According to rev-vdW-DF2//r2SCAN+rVV10, the etch step (*O)3SiF + HF(g) + HF(g) → (*O)2SiF2 + *OH + HF(g) (HF breaking the Si-O back bond, with a second HF as the proton's relay) on (101)-oriented SiO2 in the alpha-cristobalite phase with 4.9 surface F atoms per nm² (1.63 nm² surface cell) (remark: r2SCAN+rVV10 missed its lab check on barriers) has a forward barrier from the adsorbed state of 0.88 eV, a transition-state energy minus the sum of the isolated reactant energies of 0.26 eV and a backward barrier from the surface-bound products of 0.38 eV. According to r²SCAN, an O atom (bonded to 1 In and 3 Zn; 2.75 Å from the defect) at an O vacancy holding two H (charge 0; as two H on metals; the missing O was bonded to 4 Zn; nearest metals Zn at 1.9 Å, Zn at 2.0 Å, Zn at 2.1 Å, Zn at 2.1 Å and Zn at 3.7 Å) in amorphous indium gallium zinc oxide with an atomic ratio of In:Ga:Zn = 1:1:4 (remark: not checked against measurements; a learned potential made the glass; includes a lasting rearrangement of the glass; with the core hole its sign may differ) has a ΔE_B(O 1s, initial state) with respect to the pristine-film O average of 0.17 eV and a ΔE_B(O 1s, initial state) with respect to the same site in the defect-free cell of -0.29 eV. At the BEEF-vdW + harmonic transition-state theory on rescaled rev-vdW-DF2 geometries and vibrations level, H diffusion into the Al/Rh-terminated RhAl(110) surface (H coverage 1.3 atoms/nm², from the most stable subsurface site up to 2.15 Å deep to the most stable site at 2.15–4.3 Å depth, tunneling neglected) (remark: not checked against measurements) shows a rate constant at 200 °C expressed as log₁₀(k/s⁻¹) of 7.1, a rate constant at 300 °C expressed as log₁₀(k/s⁻¹) of 8.2 and a rate constant at 400 °C expressed as log₁₀(k/s⁻¹) of 8.9. According to HSE06, substitutional F at the O site in a-InGaZnO with In:Ga:Zn = 2:2:1 (E_F at CBM, vs. ½F2 and ½O2, original O-site coordination: 1 Ga (1.86 Å) + 2 In (2.09, 2.23 Å)) (remark: a learned potential made the glass; not checked against measurements; one site in one model) has a defect formation energy, q = +1 of -1.06 eV and a defect formation energy, q = -1 of 0.32 eV. According to rev-vdW-DF2, an adlayer of PhEt on Ru(10-11) (1.59 nm² cell, PhEt: ethylbenzene) (remark: not checked against measurements; at best metastable in rev-vdW-DF2; a forced packing, past saturation) has an average adsorption energy per adsorbate at a coverage of 3.2 nm⁻² (negative if bound) of -1.43 eV. At the r2SCAN+rVV10 level, a slab model of the antipolar orthorhombic Pbca Hf0.5Zr0.5O2 (100) surface (free-standing, 6 cation layers) (hkl relative to a 10.0 Å × 5.2 Å × 5.1 Å cell, alternating Hf and Zr cation planes, each surface covered with 1 H2O per 27 Å² cell) (remark: not checked against measurements) shows an energy above the monoclinic bulk (space group P21/c), with H2O referenced to the free molecule at 0 K of 299.0 meV per cation and an E_rel of the parent crystal (reference: bulk monoclinic P21/c) of 21.6 meV per cation. At the CCSD(T)//ωB97X-D3(BJ) level, gas-phase silyl group transfer between WF6 and Si2Cl6 producing W(SiCl3)F5 and SiCl3F (remark: not checked against measurements) shows an enthalpy change from reactants to products at 298 K of 18.6 kJ mol⁻¹. At the r2SCAN on r2SCAN+rVV10 geometries level, the reaction Si-Si + H2O → Si-OH + H-Si of one molecule with one Si-Si bond in amorphous H12Si108 (a-Si:H, 10 at.% H) (at one 2.45 Å bond picked for a low transition state, with the attacked Si bonded to 1 H and 3 Si, and the leaving Si to 4 Si at angles of 109°, 119° and 122° to the bond) (remark: not checked against measurements; a learned potential made the glass; some cells of the glass have a lower form) shows a ΔE(free molecule + empty glass → pre-reaction complex) of -0.30 eV.